fluorine diffusion in the Rh lattice was studied in RPBE+D4 (remark: the same calculation in r2SCAN missed its lab check), where its energy of substitutional F relative to the lowest-energy F configuration there equals 0.00 eV, its E(F_Rh + V_Rh pair) − E(most stable F state there) equals 1.55 eV and its ΔE(F_i) relative to the most stable F state there equals 1.80 eV. Within RPBE, diffusion of F along the Cu(111)–β-Si<sub>3</sub>N<sub>4</sub>(0001) coincidence boundary (surface cell ratio 9:1, misorientation 0°, ε1 = -0.3% and ε2 = -0.3% in Si<sub>3</sub>N<sub>4</sub>) (remark: the same calculation in r2SCAN missed its lab check; an idealized interface) is found to have an energy of substitutional F relative to the lowest-energy F configuration there of 0.08 eV, an E(F_Cu + V_Cu pair) − E(most stable F state there) of 0.00 eV and a ΔE(F_i) relative to the most stable F state there of 0.21 eV.